Calculated properties

Q: What does PBEsol on rescaled r2SCAN geometries give for a free-standing [110] nanowire (d = 1.98 nm) of Al (aluminum) (#225) (periodic cell containing 55 atoms) (remark: not checked against measurements)?
A: The excess energy over the bulk crystal (0 K) is 0.223 eV/atom and the excess energy per nominal surface area (0 K) is 1.10 J/m².

Q: What does PBEsol on rescaled r2SCAN geometries give for a free-standing [110] nanowire (d = 0.58 nm) of MoSi₂ (molybdenum disilicide) (#139) (9 atoms/cell, cell formula Mo₃Si₆) (remark: not checked against measurements; partly reconstructed from the ideal cut)?
A: The excess energy over the bulk crystal (0 K) is 1.497 eV/atom and the excess energy per nominal surface area (0 K) is 2.62 J/m².

Task: estimate the PBEsol result for an unsupported (111) film with a thickness of 2.94 nm, made of Pt (platinum) (#225) (13-atomic-layer-thick film) (remark: not checked against measurements).
Answer: excess energy over the bulk crystal (0 K) 0.117 eV/atom and excess energy per nominal surface area (0 K) 1.84 J/m²

Task: estimate the RPBE on rescaled PBEsol geometries result for a free-standing [111] nanowire (d = 1.06 nm) of CoAl (cobalt aluminide) (#221) (38 atoms/cell, cell formula Al₁₉Co₁₉) (remark: not checked against measurements).
Answer: excess energy over the bulk crystal (0 K) 0.613 eV/atom and excess energy per nominal surface area (0 K) 2.23 J/m²

Task: estimate the RPBE on rescaled r2SCAN geometries result for an unsupported (110) film with a thickness of 2.32 nm, made of RhAl (rhodium aluminide) (#221) (11-atomic-layer-thick film) (remark: not checked against measurements).
Answer: excess energy over the bulk crystal (0 K) 0.117 eV/atom and excess energy per nominal surface area (0 K) 1.60 J/m²

Task: estimate the RPBE on rescaled r2SCAN geometries result for a free-standing 1.52 nm diameter [110] nanowire of RuAl (Pm-3m) (58 atoms per repeat, as Al29Ru29) (remark: not checked against measurements).
Answer: excess energy over the bulk crystal (0 K) 0.528 eV/atom and excess energy per nominal surface area (0 K) 2.37 J/m²

Q: What does RPBE on rescaled PBEsol geometries give for a free-standing [0001] nanowire (d = 0.45 nm) of Co (cobalt) (#194) (periodic cell containing 6 atoms) (remark: not checked against measurements)?
A: The excess energy over the bulk crystal (0 K) is 1.372 eV/atom and the excess energy per nominal surface area (0 K) is 2.26 J/m².

Q: What does r²SCAN give for an unsupported (111) film with a thickness of 0.82 nm, made of CoSi₂ (cobalt disilicide) (#225) (8 atomic planes, both surfaces truncated at the Si plane 1.53 Å above the next Si plane) (remark: not checked against measurements)?
A: The excess energy over the bulk crystal (0 K, surplus atoms referred to diamond Si) is 0.386 eV/atom and the excess energy per nominal surface area (0 K, surplus atoms referred to diamond Si) is 2.03 J/m².

Q: What does RPBE on rescaled r2SCAN geometries give for an unsupported (111) film with a thickness of 0.31 nm, made of NiSi₂ (nickel disilicide) (#225) (3 atomic planes, both surfaces ending in Si 0.78 Å above the adjacent Ni plane as cut) (remark: not checked against measurements)?
A: The excess energy over the bulk crystal (0 K) is 0.501 eV/atom and the excess energy per nominal surface area (0 K) is 0.93 J/m².

Task: estimate the r²SCAN result for a free-standing 1.19 nm thick (001) film of PtSi (Pnma) (16 atomic layers, both faces Si-terminated and cut 0.66 Å above the next Pt layer) (remark: not checked against measurements).
Answer: excess energy over the bulk crystal (0 K) 0.252 eV/atom and excess energy per nominal surface area (0 K) 1.59 J/m²

Task: estimate the r²SCAN result for a free-standing [111] nanowire (d = 0.94 nm) of W (tungsten) (#229) (periodic cell containing 12 atoms) (remark: not checked against measurements).
Answer: excess energy over the bulk crystal (0 K) 1.621 eV/atom and excess energy per nominal surface area (0 K) 3.83 J/m²

Task: estimate the r²SCAN result for an unsupported (100) film with a thickness of 0.73 nm, made of PtAl (#198) (6 atomic layers, both surfaces Al/Pt-terminated and cleaved 0.92 Å above the next Al/Pt layer) (remark: not checked against measurements).
Answer: excess energy over the bulk crystal (0 K) 0.379 eV/atom and excess energy per nominal surface area (0 K) 1.53 J/m²

Q: What does PBEsol on rescaled r2SCAN geometries give for an unsupported (111) film with a thickness of 2.36 nm, made of Al₃Sc (scandium trialuminide) (#221) (10-atomic-layer-thick film) (remark: not checked against measurements)?
A: The excess energy over the bulk crystal (0 K) is 0.125 eV/atom and the excess energy per nominal surface area (0 K) is 1.39 J/m².

Task: estimate the RPBE on rescaled r2SCAN geometries result for a free-standing [110] nanowire (d = 1.27 nm) of Mo (molybdenum) (#229) (periodic cell containing 36 atoms) (remark: not checked against measurements).
Answer: excess energy over the bulk crystal (0 K) 0.888 eV/atom and excess energy per nominal surface area (0 K) 2.84 J/m²

Task: estimate the r²SCAN result for a free-standing [110] nanowire (d = 1.25 nm) of NbP (niobium phosphide) (#109) (36 atoms/cell, cell formula Nb₁₈P₁₈) (remark: not checked against measurements; partly reconstructed from the ideal cut; magnetic here, unlike the bulk, perhaps spuriously).
Answer: excess energy over the bulk crystal (0 K) 0.682 eV/atom and excess energy per nominal surface area (0 K) 2.12 J/m²

Q: What does RPBE on rescaled r2SCAN geometries give for a free-standing 2.22 nm thick (111) film of Ir (Fm-3m) (10 atomic layers) (remark: not checked against measurements)?
A: The excess energy over the bulk crystal (0 K) is 0.170 eV/atom and the excess energy per nominal surface area (0 K) is 2.08 J/m².

Q: What does PBEsol on rescaled r2SCAN geometries give for a free-standing [100] nanowire (d = 0.62 nm) of NbAs (niobium arsenide) (#109) (6 atoms/cell, cell formula Nb₃As₃) (remark: not checked against measurements)?
A: The excess energy over the bulk crystal (0 K) is 1.055 eV/atom and the excess energy per nominal surface area (0 K) is 1.52 J/m².

Task: estimate the r²SCAN result for an unsupported (110) film with a thickness of 3.05 nm, made of Nb (niobium metal) (#229) (13-atomic-layer-thick film) (remark: not checked against measurements).
Answer: excess energy over the bulk crystal (0 K) 0.164 eV/atom and excess energy per nominal surface area (0 K) 2.20 J/m²

Q: What does PBEsol on rescaled r2SCAN geometries give for a free-standing [10-10] nanowire (d = 1.23 nm) of TaN (tantalum mononitride) (#187) (56 atoms/cell, cell formula Ta₂₈N₂₈) (remark: not checked against measurements)?
A: The excess energy over the bulk crystal (0 K) is 0.787 eV/atom and the excess energy per nominal surface area (0 K) is 3.63 J/m².

Q: What does RPBE on rescaled r2SCAN geometries give for a free-standing 0.95 nm diameter [100] nanowire of IrSi (Pnma) (28 atoms per repeat, as Ir14Si14) (remark: not checked against measurements)?
A: The excess energy over the bulk crystal (0 K) is 0.654 eV/atom and the excess energy per nominal surface area (0 K) is 1.73 J/m².

Task: estimate the r²SCAN result for an unsupported (110) film with a thickness of 1.16 nm, made of Ag (elemental silver) (#225) (8-atomic-layer-thick film) (remark: not checked against measurements).
Answer: excess energy over the bulk crystal (0 K) 0.199 eV/atom and excess energy per nominal surface area (0 K) 1.07 J/m²

Q: What does r²SCAN give for a free-standing [001] nanowire (d = 0.57 nm) of NiSi (nickel monosilicide) (#62) (12 atoms/cell, cell formula Ni₆Si₆) (remark: not checked against measurements; partly reconstructed from the ideal cut; magnetic here, unlike the bulk, perhaps spuriously)?
A: The excess energy over the bulk crystal (0 K) is 1.138 eV/atom and the excess energy per nominal surface area (0 K) is 2.19 J/m².

Task: estimate the RPBE on rescaled r2SCAN geometries result for a free-standing [110] nanowire (d = 1.04 nm) of Au (gold) (#225) (periodic cell containing 14 atoms) (remark: not checked against measurements).
Answer: excess energy over the bulk crystal (0 K) 0.287 eV/atom and excess energy per nominal surface area (0 K) 0.65 J/m²

Task: estimate the r²SCAN result for a free-standing [10-10] nanowire (d = 0.63 nm) of MoP (molybdenum phosphide) (#187) (12 atoms/cell, cell formula Mo₆P₆) (remark: not checked against measurements; partly reconstructed from the ideal cut).
Answer: excess energy over the bulk crystal (0 K) 1.267 eV/atom and excess energy per nominal surface area (0 K) 2.21 J/m²

Task: estimate the r²SCAN result for an unsupported (0001) film with a thickness of 1.28 nm, made of WC (tungsten carbide) (#187) (9-layer slab, W-terminated on both sides) (remark: not checked against measurements).
Answer: excess energy over the bulk crystal (0 K, surplus atoms referred to W metal) 0.363 eV/atom and excess energy per nominal surface area (0 K, surplus atoms referred to W metal) 3.55 J/m²

Q: What does PBEsol on rescaled r2SCAN geometries give for a free-standing 1.24 nm thick (110) film of CoSi (P213) (24 atomic layers, both faces Si-terminated and cut 0.58 Å above the next Co/Si layer) (remark: not checked against measurements)?
A: The excess energy over the bulk crystal (0 K) is 0.254 eV/atom and the excess energy per nominal surface area (0 K) is 2.40 J/m².

Q: What does PBEsol on rescaled r2SCAN geometries give for an unsupported (10-10) film with a thickness of 0.47 nm, made of Ru (ruthenium metal) (#194) (4-atomic-layer slab, Ru-terminated on both sides with an unrelaxed first interlayer spacing of 0.78 Å) (remark: not checked against measurements)?
A: The excess energy over the bulk crystal (0 K) is 1.155 eV/atom and the excess energy per nominal surface area (0 K) is 3.24 J/m².